{"formula": "adsorbed Pd monomer on clean HfO₂(-111) (monoclinic phase)", "xc": "transition-state theory on rev-vdW-DF2 with r²SCAN+rVV10's prefactor", "remark": "the same calculation in r2SCAN+rVV10 missed its lab check on barriers", "Γ_hop per path in the easiest direction at 25 °C [s⁻¹]": 2600, "Γ_hop per path in the easiest direction at 100 °C [s⁻¹]": 180000, "Γ_hop per path in the easiest direction at 250 °C [s⁻¹]": 2.2e+07, "Γ_hop per path in the easiest direction at 400 °C [s⁻¹]": 3.2e+08}
{"formula": "surface step CH₂CHCH₂* + O* → CH₂CHCH* + OH* on the (100) face of rhodium", "xc": "harmonic transition-state theory on RPBE//rev-vdW-DF2", "200 °C forward rate constant per site at unit coverages, log10(k/s⁻¹)": 1.8, "300 °C forward rate constant per site at unit coverages, log10(k/s⁻¹)": 3.6, "400 °C forward rate constant per site at unit coverages, log10(k/s⁻¹)": 4.8, "log10 of the reverse reaction rate per site in s⁻¹ at unit coverages and 300 °C": 2.9}
{"formula": "the reaction CH3CH(CH3)OH* → CH3CH(CH3)O* + H* on Mo(110) precovered with 1.1 PhMe per nm²", "case": "1.75 nm² cell", "xc": "optB88-vdW//rev-vdW-DF2", "remark": "the same calculation in rev-vdW-DF2 missed its lab check on clean surfaces' barriers", "transition-state energy relative to the adsorbed reactant [eV]": 0.28}
{"formula": "w-AlN", "case": "nitrogen–aluminum divacancy, M_tot = 1 μ_B at q = +3, M_tot = 0 μ_B at q = +2, metastable state at q = +2", "xc": "DD-r²SCAN", "remark": "the spin is unsure; may be a broken-symmetry spin state", "(3+/2+) CTL above the VBM [eV]": 1.04, "(3+/2+) CTL below the CBM [eV]": 5.61}